pristine (-111) facet of m-HfO₂, C atom (bonded to 2 H and 2 C; one of 2 alike) of intact adsorbed BuSH, θ = 0.76 nm⁻² by r2SCAN ΔSCF on r2SCAN+rVV10 geometries (remark: its lab check passed, but had no case like this) → C 1s BE (vs. E_vac of the adsorbate-free surface, one-point calibration to experiment) 289.94 eV